| Crystal | Symmetry | Method | Elongation of the equilibrium crystal habit | Wulff shape flatness | Dominant facet family's share of the equilibrium crystal shape (ECS) area [%] | Average surface energy γ_avg of the Wulff particle [J m⁻²] | E_f of a 5 nm nanoparticle [eV atom⁻¹] | Sphericity of the equilibrium crystal shape |
|---|---|---|---|---|---|---|---|---|
| rocksaline MgMoN2 | - | r²SCAN+rVV10 | 1 | 1.03 | 36 | 3.01 | -0.904 | 0.96 |
| Tl3BS3 | No. 11 | r²SCAN+rVV10 | 1.01 | 1.44 | 43 | 0.285 | -0.452 | 0.90 |
| Bi3Te4 | R-3m | r²SCAN+rVV10 | 1 | 2.09 | 38 | 0.282 | -0.104 | 0.86 |
| Ta3Al | No. 63 | DFT-r2SCAN | 1.07 | 1.01 | 30 | 2.51 | 0.151 | 0.95 |